Task: estimate the r2SCAN with a full core hole result for an O atom (of a hydroxyl; neighbours Ga at 1.98 Å (which has 5 O), Zn at 1.98 Å (4 O), Zn at 2.00 Å (4 O); H at 1.019 Å; 1.02 Å from the defect) at interstitial H (charge +1; as a hydroxyl; nearest metals Zn at 2.3 Å, Ga at 2.3 Å, Zn at 2.4 Å, Ga at 2.6 Å and Ga at 2.6 Å) in gallium zinc oxide (amorphous, 1 Ga per 1 Zn) (remark: such values missed their lab check; a learned potential made the glass).
Answer: shift in the O K-edge absorption threshold with respect to the same atom without the defect 1.66 eV and ΔE_centroid (O K-edge XAS, relative to the same atom without the defect) 1.14 eV

Task: estimate the r2SCAN with half a core hole result for an O atom (neighbours Ga at 1.81 Å (which has 4 O), Ga at 2.03 Å (6 O), Ga at 2.05 Å (5 O), Ga at 2.19 Å (5 O); 2.34 Å from the defect) at an O vacancy (charge +2; the missing O was bonded to 3 Ga; nearest metals Ga at 2.1 Å, Ga at 2.5 Å, Ga at 2.8 Å, Ga at 3.1 Å and Ga at 3.2 Å) in indium gallium oxide (amorphous, 1 In per 5 Ga) (remark: such values missed their lab check; a learned potential made the glass).
Answer: shift in the O K-edge absorption threshold with respect to the same atom without the defect -0.58 eV and ΔE_centroid (O K-edge XAS, relative to the same atom without the defect) -0.35 eV

Q: What does r2SCAN with a full core hole give for an O atom (neighbours In at 2.08 Å (which has 3 O), In at 2.12 Å (5 O), In at 2.26 Å (5 O), In at 2.52 Å (6 O); 2.87 Å from the defect) at an O vacancy (charge 0; the missing O was bonded to 4 In; nearest metals In at 1.4 Å, In at 2.1 Å, In at 2.2 Å, In at 2.5 Å and In at 3.8 Å) in amorphous In-Ga-Zn oxide (In:Ga:Zn = 10:1:1) (remark: such values missed their lab check; a learned potential made the glass; it may ionize in a larger cell)?
A: The shift in the O K-edge absorption threshold with respect to the same atom without the defect is -0.84 eV and the ΔE_centroid (O K-edge XAS, relative to the same atom without the defect) is -0.24 eV.

Task: estimate the r2SCAN with a full core hole result for an O atom (of a hydroxyl; neighbours Ga at 1.90 Å (which has 4 O), Ga at 1.95 Å (5 O); H at 0.967 Å; 0.97 Å from the defect) at interstitial H (charge +1; as a hydroxyl; nearest metals Ga at 2.4 Å, Ga at 2.5 Å, Zn at 2.9 Å, In at 3.1 Å and Ga at 3.2 Å) in amorphous indium gallium zinc oxide with an atomic ratio of In:Ga:Zn = 1:2:1 (remark: such values missed their lab check; a learned potential made the glass).
Answer: shift in the O K-edge absorption threshold with respect to the same atom without the defect 1.55 eV and ΔE_centroid (O K-edge XAS, relative to the same atom without the defect) 1.06 eV

Q: What does r2SCAN with half a core hole give for an O atom (of a hydroxyl; neighbours Ga at 2.10 Å (which has 5 O), In at 2.19 Å (6 O), In at 2.28 Å (6 O); H at 0.975 Å; 0.98 Å from the defect) at interstitial H (charge +1; as a hydroxyl; nearest metals In at 2.5 Å, Ga at 2.7 Å, In at 2.7 Å, In at 2.8 Å and Ga at 2.9 Å) in indium gallium oxide (amorphous, 1 In per 1 Ga) (remark: such values missed their lab check; a learned potential made the glass)?
A: The shift in the O K-edge absorption threshold with respect to the same atom without the defect is 2.30 eV and the ΔE_centroid (O K-edge XAS, relative to the same atom without the defect) is 1.20 eV.

Task: estimate the r2SCAN with a full core hole result for an O atom (of a hydroxyl; neighbours In at 2.23 Å (which has 5 O), In at 2.31 Å (5 O), In at 2.38 Å (5 O); H at 0.980 Å; 0.98 Å from the defect) at interstitial H (charge +1; as a hydroxyl; nearest metals In at 2.6 Å, In at 2.7 Å, In at 2.8 Å, In at 2.9 Å and In at 2.9 Å) in a-In2O3 (remark: such values missed their lab check; a learned potential made the glass).
Answer: shift in the O K-edge absorption threshold with respect to the same atom without the defect 2.24 eV and ΔE_centroid (O K-edge XAS, relative to the same atom without the defect) 0.98 eV

Q: What does r2SCAN with half a core hole give for an O atom (neighbours Zn at 1.91 Å (which has 4 O), In at 2.09 Å (5 O), In at 2.11 Å (5 O); 2.46 Å from the defect) at an O vacancy (charge 0; the missing O was bonded to 2 In and 1 Ga; nearest metals Ga at 1.5 Å, In at 1.7 Å, In at 2.5 Å, Ga at 2.8 Å and Zn at 3.1 Å) in amorphous indium gallium zinc oxide with an atomic ratio of In:Ga:Zn = 2:3:1 (remark: such values missed their lab check; a learned potential made the glass)?
A: The shift in the O K-edge absorption threshold with respect to the same atom without the defect is 0.01 eV and the ΔE_centroid (O K-edge XAS, relative to the same atom without the defect) is -0.31 eV.

Task: estimate the LAK with a full core hole on r2SCAN geometries result for an O atom (of a hydroxyl; neighbours Ga at 2.05 Å (which has 5 O), Zn at 2.15 Å (4 O), In at 2.33 Å (5 O); H at 0.972 Å; 0.97 Å from the defect) at interstitial H (charge +1; as a hydroxyl; nearest metals Ga at 2.4 Å, Zn at 2.6 Å, In at 2.7 Å, Ga at 3.2 Å and Zn at 3.3 Å) in amorphous InGaZnO4 of low density (4.75 g/cm³) (remark: such values missed their lab check; a learned potential made the glass; includes a lasting rearrangement of the glass).
Answer: shift in the O K-edge absorption threshold with respect to the same atom without the defect 2.42 eV and ΔE_centroid (O K-edge XAS, relative to the same atom without the defect) 0.94 eV

Q: What does r2SCAN with a full core hole give for an O atom (of a hydroxyl; neighbours Ga at 1.94 Å (which has 5 O), Ga at 2.03 Å (6 O), Zn at 2.10 Å (4 O); H at 0.973 Å; 0.97 Å from the defect) at interstitial H (charge +1; as a hydroxyl; nearest metals Ga at 2.5 Å, Zn at 2.6 Å, Zn at 2.7 Å, Ga at 2.8 Å and Zn at 3.0 Å) in gallium zinc oxide (amorphous, 1 Ga per 2 Zn) (remark: such values missed their lab check; a learned potential made the glass; includes a lasting rearrangement of the glass)?
A: The shift in the O K-edge absorption threshold with respect to the same atom without the defect is 1.69 eV and the ΔE_centroid (O K-edge XAS, relative to the same atom without the defect) is 0.64 eV.

Task: estimate the LAK with a full core hole on r2SCAN geometries result for an O atom (neighbours Zn at 1.89 Å (which has 3 O), Zn at 1.96 Å (4 O), Zn at 2.00 Å (4 O), Zn at 2.10 Å (4 O); 2.46 Å from the defect) at an O vacancy (charge +2; the missing O was bonded to 1 In, 1 Ga and 2 Zn; nearest metals Ga at 1.9 Å, Zn at 2.3 Å, Zn at 2.3 Å, In at 2.8 Å and Zn at 3.4 Å) in amorphous indium gallium zinc oxide with an atomic ratio of In:Ga:Zn = 1:3:2 (remark: such values missed their lab check; a learned potential made the glass).
Answer: shift in the O K-edge absorption threshold with respect to the same atom without the defect -0.11 eV and ΔE_centroid (O K-edge XAS, relative to the same atom without the defect) -0.43 eV

Task: estimate the r2SCAN with half a core hole result for an O atom (of a hydroxyl; neighbours Zn at 1.97 Å (which has 5 O), Zn at 2.03 Å (5 O), Zn at 2.10 Å (5 O); H at 0.969 Å; 0.97 Å from the defect) at interstitial H (charge +1; as a hydroxyl; nearest metals Zn at 2.4 Å, Zn at 2.5 Å, Zn at 2.6 Å, Zn at 2.6 Å and Zn at 2.7 Å) in amorphous In-Zn oxide (In:Zn = 1:5) (remark: such values missed their lab check; a learned potential made the glass; includes a lasting rearrangement of the glass).
Answer: shift in the O K-edge absorption threshold with respect to the same atom without the defect 1.74 eV and ΔE_centroid (O K-edge XAS, relative to the same atom without the defect) 1.75 eV

Task: estimate the r2SCAN with half a core hole result for an O atom (neighbours Ga at 1.82 Å (which has 4 O), In at 2.11 Å (6 O), In at 2.14 Å (6 O); 3.88 Å from the defect) at an O vacancy (charge 0; the missing O was bonded to 1 In and 2 Ga; nearest metals Ga at 1.6 Å, Ga at 1.8 Å, In at 2.2 Å, Ga at 3.2 Å and Ga at 3.5 Å) in indium gallium oxide (amorphous, 1 In per 2 Ga) (remark: such values missed their lab check; a learned potential made the glass).
Answer: shift in the O K-edge absorption threshold with respect to the same atom without the defect -0.43 eV and ΔE_centroid (O K-edge XAS, relative to the same atom without the defect) -0.13 eV